Relaxed structures from a DFT study of one impact of a neutral 25 eV Ar atom on amorphous SiO2 with 4.1 Si-CH3 per nm²; incident along the normal, aimed at a point 0.1 Å from the highest Si atom, on a line that passes 1.28 Å from H 1.7 Å above the top and 1.40 Å from C 0.8 Å above the top

They can include metastable forms, forms that only their symmetry keeps from distorting, and reference structures, such as a clean host or a free molecule. Many lattices were held, and may come from another functional. Learned potentials proposed many of the starting structures, and made any amorphous part.

A slab after an impact (12 C, 48 H, 108 O and 58 Si atoms), relaxed in r2SCAN with the first 38 atoms held:
226
Lattice="11.8639 12.0409 0 -12.2324 12.0409 0 0 0 25.3" pbc="T T F"
H -5.553 8.504 2
H 6.495 8.504 2
H 1.397 2.37 2.221
H -0.609 11.547 2.236
H 1.212 14.411 2.221
H -6.341 16.294 2.189
H 5.707 16.294 2.189
H -0.793 23.588 2.236
O 0.269 11.59 2.618
O 0.085 23.631 2.618
O 0.771 2.226 2.933
O 0.587 14.267 2.933
O -4.071 15.686 3.092
O 7.977 15.686 3.092
H -1.415 4.226 3.212
H -1.599 16.267 3.212
Si -5.477 8.685 3.449
Si 6.571 8.685 3.449
Si -5.627 15.999 3.436
Si 6.421 15.999 3.436
O -4.856 10.182 3.744
O 7.192 10.182 3.744
Si -11.461 12.805 3.654
Si 0.587 12.805 3.654
H 2.94 4.14 3.884
H 2.756 16.181 3.884
Si -2.604 3.98 4.027
Si -2.789 16.021 4.027
O -4.499 7.546 4.092
O -6.972 8.57 4.086
O 5.076 8.57 4.086
O -6.291 14.709 4.147
O 5.757 14.709 4.147
O -4.683 19.587 4.092
O -9.996 12.446 4.21
O 2.052 12.446 4.21
O -5.744 17.223 4.481
O 6.304 17.223 4.481
O -3.086 12.06 4.624
O 8.851 12.185 4.594
O -0.389 0.831 4.769
O -3 5.372 4.844
O 3.938 10.808 4.828
O -0.537 12.892 4.801
O -8.138 10.83 4.915
O -2.529 14.672 4.893
O -3.192 17.4 4.857
O -2.311 2.686 4.955
Si -4.411 6.193 5.007
Si -4.097 10.839 5.027
Si 7.939 10.893 5.012
Si -4.601 18.229 5.02
Si 9.969 13.188 5.245
Si 2.962 4.336 5.34
Si -7.829 9.297 5.272
Si 4.229 9.291 5.275
Si 3.163 12.13 5.345
Si -2.057 13.165 5.261
Si 2.782 16.388 5.3
O 2.837 5.937 5.436
Si -8.91 12.169 5.39
O 2.603 17.982 5.385
O 2.843 8.495 5.617
O -7.797 13.317 5.641
O 4.239 13.306 5.638
O 2.621 20.571 5.571
O -3.214 9.653 5.712
O 8.952 9.808 5.682
Si -6.893 14.655 5.671
Si 5.137 14.651 5.663
O 1.595 15.574 6.049
O -7.851 15.918 5.97
O 4.183 15.919 5.97
O -5.197 11.347 6.139
O 1.82 3.572 6.224
O 6.844 11.337 6.158
Si 2.447 19.192 6.413
Si 2.695 7.129 6.496
O -4.805 6.456 6.55
O -6.954 9.214 6.643
O 5.116 9.261 6.644
O -5.003 18.459 6.575
O 2.453 11.829 6.763
O -9.658 11.989 6.81
O -5.767 14.787 6.847
O 6.271 14.769 6.832
O -2.016 13.086 6.877
O 10.038 13.054 6.857
O 1.016 19.013 7.181
O 1.289 6.904 7.294
Si -2.868 9.502 7.29
Si 9.222 9.524 7.256
O -0.526 15.232 7.44
O -0.342 3.167 7.545
O -1.345 9.948 7.494
O 3.672 19.114 7.486
O 3.918 7.119 7.58
Si 1.086 15.348 7.571
O -3.31 20.03 7.616
O -1.52 22.011 7.624
Si 1.268 3.317 7.735
O -3.034 3.135 7.771
O -3.2 8.028 7.829
Si 7.062 11.447 7.778
Si -4.982 11.478 7.758
O -3.218 15.233 7.784
Si -1.647 2.27 7.881
Si -1.825 14.369 7.876
Si -4.491 7.068 8.014
Si -7.269 8.324 7.971
Si 4.835 8.399 8
Si -4.683 14.543 8.037
Si 7.353 14.516 8.014
Si -4.615 19.136 7.997
Si 1.815 12.376 8.14
O 7.595 12.926 8.069
O -4.447 12.952 8.059
O 8.211 10.394 8.175
O -3.794 10.479 8.176
O 0.279 11.9 8.207
O 1.784 14.015 8.221
Si -10.22 12.359 8.276
O 1.933 1.966 8.415
O -11.715 11.787 8.417
O 1.496 16.68 8.438
O 6.295 7.919 8.547
O -5.847 7.812 8.563
Si 0.918 18.205 8.599
O 1.577 4.651 8.656
Si -0.571 10.634 8.733
Si 1.097 6.221 8.77
O -6.202 11.18 8.789
O 5.87 11.181 8.852
Si -0.787 22.622 8.927
O -8.156 9.172 9.01
O 3.93 9.257 9.032
O -4.077 5.971 9.104
O 0.433 9.462 9.22
O -4.153 18.169 9.211
O 2.627 11.657 9.35
O -0.563 18.081 9.261
O -1.398 1.734 9.372
O -0.401 6.29 9.413
O -9.373 11.54 9.408
O -1.511 13.885 9.383
O 6.913 14.914 9.534
O 0.083 21.378 9.482
O -5.096 14.899 9.575
O 1.716 19.18 9.646
O 1.894 7.214 9.813
O -1.593 11.229 9.859
H -2.071 20.334 9.867
H 8.584 9.05 10.035
O 10.411 11.211 10.028
H -1.63 4.376 10.148
Si -8.745 10.201 10.113
Si 3.287 10.344 10.061
H -3.029 3.394 10.303
Si 1.137 8.573 10.378
Si 0.932 20.385 10.446
Si -6.114 11.237 10.456
Si 5.864 11.361 10.512
Si -1.886 12.738 10.479
C -2.955 20.399 10.505
Si -3.526 5.802 10.642
Si 10.075 12.742 10.553
C -2.539 4.245 10.745
Si -3.608 18.691 10.696
H -5.007 9.119 10.777
H -3.793 10.397 10.798
O 5.881 12.941 10.842
O -3.456 13.003 10.824
O -6.028 12.802 10.882
O 8.497 13.044 10.854
Si -4.83 13.902 10.873
Si 7.129 13.967 10.88
Si -0.709 18.09 10.92
Si -0.777 6.684 10.994
O -2.382 6.929 11.039
O 2.241 9.551 11.027
O -7.535 10.696 11.047
O 2.08 21.376 11.049
C -4.802 10.139 11.124
O 4.423 10.865 11.054
H 8.13 10.569 11.2
O -2.287 17.839 11.229
H 0.024 15.78 11.27
O -0.036 8.104 11.387
O -0.114 19.582 11.42
H 6.31 6.815 11.508
H 6.857 9.371 11.534
C 7.095 10.439 11.508
H 1.358 16.915 11.547
H 6.064 17.43 11.494
H -2.64 20.814 11.468
H -5.322 7.083 11.651
H 0.232 12.932 11.683
C 0.285 16.754 11.701
H 0.297 0.884 11.807
H -2.239 4.005 11.768
H 0.018 4.441 11.785
C -4.97 6.05 11.762
C -4.967 18.515 11.929
C -0.828 12.924 11.969
C -0.767 0.991 12.053
C -0.054 5.457 12.182
H -4.835 10.135 12.22
H -5.094 17.476 12.242
H 0.96 5.792 12.432
C -4.828 14.873 12.427
H -0.919 1.992 12.469
H 6.993 10.827 12.532
H -1.039 13.851 12.513
C 6.985 14.839 12.491
H -5.753 15.448 12.545
H -3.975 15.56 12.467
H 6.008 15.326 12.575
H -0.975 12.082 12.655
H 7.761 15.569 12.716
H -4.72 5.897 12.817
H 10.865 12.299 12.834
H 0.101 16.711 12.781
H -4.749 19.11 12.823
H -0.623 5.421 13.119
H 7.022 14.055 13.259
H -4.747 14.184 13.276

A slab after an impact (12 C, 48 H, 108 O and 58 Si atoms), relaxed in r2SCAN with the first 38 atoms held:
226
Lattice="11.8639 12.0409 0 -12.2324 12.0409 0 0 0 25.3" pbc="T T F"
H -5.553 8.504 2
H 6.495 8.504 2
H 1.397 2.37 2.221
H -0.609 11.547 2.236
H 1.212 14.411 2.221
H -6.341 16.294 2.189
H 5.707 16.294 2.189
H -0.793 23.588 2.236
O 0.269 11.59 2.618
O 0.085 23.631 2.618
O 0.771 2.226 2.933
O 0.587 14.267 2.933
O -4.071 15.686 3.092
O 7.977 15.686 3.092
H -1.415 4.226 3.212
H -1.599 16.267 3.212
Si -5.477 8.685 3.449
Si 6.571 8.685 3.449
Si -5.627 15.999 3.436
Si 6.421 15.999 3.436
O -4.856 10.182 3.744
O 7.192 10.182 3.744
Si -11.461 12.805 3.654
Si 0.587 12.805 3.654
H 2.94 4.14 3.884
H 2.756 16.181 3.884
Si -2.604 3.98 4.027
Si -2.789 16.021 4.027
O -4.499 7.546 4.092
O -6.972 8.57 4.086
O 5.076 8.57 4.086
O -6.291 14.709 4.147
O 5.757 14.709 4.147
O -4.683 19.587 4.092
O -9.996 12.446 4.21
O 2.052 12.446 4.21
O -5.744 17.223 4.481
O 6.304 17.223 4.481
O 8.856 12.189 4.602
O -0.609 12.838 4.736
O -0.388 0.838 4.773
O -3.001 5.373 4.842
O 3.926 10.788 4.794
O -3.219 12.139 4.764
O -3.182 17.411 4.843
O -8.154 10.817 4.937
O -2.533 14.701 4.932
O -2.316 2.691 4.962
Si -4.412 6.193 5.011
Si 7.94 10.894 5.014
Si -4.595 18.228 5.011
Si -4.148 10.828 5.062
Si 2.978 4.33 5.336
Si -7.849 9.274 5.264
Si 4.221 9.285 5.264
Si 3.199 12.126 5.318
Si -2.08 13.188 5.292
Si 9.972 13.195 5.257
Si 2.709 16.311 5.31
O 2.874 5.928 5.442
Si -8.924 12.16 5.402
O 2.505 17.898 5.416
O 2.619 20.496 5.492
O 2.838 8.488 5.615
O 4.363 13.213 5.605
O -3.215 9.656 5.708
O 8.954 9.809 5.685
O -7.804 13.307 5.666
Si -6.884 14.646 5.677
Si 5.145 14.622 5.66
O 1.507 15.498 6.047
O 4.089 15.802 5.994
O -7.844 15.906 5.975
O 1.827 3.571 6.205
O -5.296 11.211 6.17
O 6.851 11.342 6.163
Si 2.412 19.158 6.39
Si 2.704 7.122 6.495
O -4.807 6.437 6.56
O -7.004 9.176 6.648
O 5.112 9.277 6.628
O -4.983 18.46 6.565
O -9.714 11.947 6.801
O 2.536 11.887 6.76
O -5.744 14.821 6.842
O 6.283 14.799 6.817
O -1.909 13.143 6.896
O 10.04 13.075 6.872
O 0.985 19.048 7.179
O 1.297 6.889 7.286
Si -2.86 9.471 7.281
Si 9.235 9.541 7.26
O -0.337 3.18 7.481
O -1.306 9.811 7.459
O 3.628 19.083 7.479
O 3.921 7.134 7.585
O -0.541 15.354 7.608
Si 1.079 15.377 7.613
O -3.288 20.046 7.629
O -1.508 22.031 7.634
Si 1.27 3.314 7.71
O -3.033 3.185 7.777
O -3.229 8.011 7.829
Si -4.99 11.423 7.762
Si 7.082 11.473 7.78
Si -1.644 2.312 7.876
O -4.427 12.906 7.876
O -3.197 15.177 7.864
Si -4.514 7.052 8.029
Si -7.312 8.291 7.973
Si 4.843 8.417 7.983
Si -1.777 14.369 7.952
Si -4.67 14.478 8.02
Si 7.358 14.547 8.005
Si -4.597 19.146 7.978
O 0.347 11.791 8.062
Si 1.841 12.383 8.119
O 7.613 12.958 8.055
O 8.238 10.428 8.177
O -3.76 10.469 8.178
O 1.751 14.018 8.244
Si -10.253 12.362 8.268
O 1.939 1.968 8.389
O -11.774 11.859 8.44
O 1.562 16.734 8.413
O 6.308 7.933 8.494
O 1.588 4.63 8.647
O -5.882 7.789 8.56
Si -0.468 10.526 8.637
Si 0.914 18.236 8.597
Si 1.113 6.198 8.759
O -6.176 11.191 8.845
O 5.898 11.207 8.862
O -8.176 9.162 9.015
O 3.969 9.297 9.019
Si -0.845 22.689 8.953
O 0.582 9.368 9.058
O -4.097 5.989 9.155
O -4.153 18.165 9.184
O -0.56 18.073 9.265
O -1.357 1.827 9.385
O -0.388 6.284 9.396
O -9.398 11.54 9.395
O 2.642 11.69 9.353
O -1.396 13.764 9.405
O 6.891 14.951 9.511
O -5.117 14.677 9.575
O 1.674 19.241 9.645
O -0.019 21.465 9.605
O 1.933 7.164 9.811
O -1.429 11.091 9.83
Si 3.306 10.37 10.048
O 10.322 11.302 10.008
H -2.156 20.384 10.02
H 8.452 9.007 10.117
Si -8.775 10.201 10.108
H -1.628 4.396 10.212
H -3.051 3.447 10.337
Si 1.201 8.553 10.314
Si -1.818 12.575 10.441
Si -6.104 11.147 10.514
Si 5.876 11.395 10.52
Si 10.047 12.834 10.55
Si 0.873 20.424 10.47
O -3.426 12.751 10.634
C -3.079 20.376 10.607
Si -3.512 5.851 10.684
Si -3.649 18.63 10.701
C -2.547 4.282 10.796
H -5.123 8.958 10.766
H -3.838 10.168 10.782
O 5.866 12.975 10.839
O 8.468 13.132 10.843
Si -4.724 13.728 10.871
Si 7.089 14.028 10.871
Si -0.719 18.084 10.922
Si -0.754 6.719 10.965
O -2.354 6.978 11.031
O 2.254 9.564 10.996
C -4.851 9.955 11.128
O -7.566 10.67 11.054
O 4.436 10.883 11.053
O -5.933 12.662 11.071
O 2.032 21.414 11.053
H 0.202 15.82 11.156
O -2.298 17.817 11.215
O -0.018 8.152 11.29
H 8.143 10.663 11.28
O -0.157 19.585 11.432
H 6.887 9.442 11.59
C 7.102 10.513 11.556
H -5.488 17.304 11.638
H 6.103 17.504 11.621
H -2.837 20.779 11.596
H 6.39 6.989 11.685
C 0.272 16.756 11.725
H -2.269 4.027 11.821
H 0.064 4.5 11.796
H -5.263 7.152 11.775
H 0.174 12.829 11.839
H 1.331 17.031 11.797
C -5.052 18.286 11.849
H 0.248 0.885 11.857
C -4.915 6.116 11.855
C -0.907 12.783 12.023
C -0.816 1.046 12.069
C -0.034 5.518 12.183
H -4.857 9.934 12.225
H -3.685 15.506 12.207
C -4.468 14.755 12.368
H -0.931 2.058 12.473
H 0.966 5.871 12.459
H -1.201 13.705 12.537
C 6.92 14.898 12.48
H 6.951 10.909 12.57
H 5.92 15.333 12.578
H -1.09 11.938 12.696
H -5.384 15.278 12.663
H 7.659 15.667 12.698
H -0.097 16.558 12.739
H -4.62 5.95 12.897
H 10.755 12.375 12.85
H -4.756 18.322 12.903
H -0.63 5.478 13.103
H -4.164 14.114 13.203
H 7.007 14.116 13.246
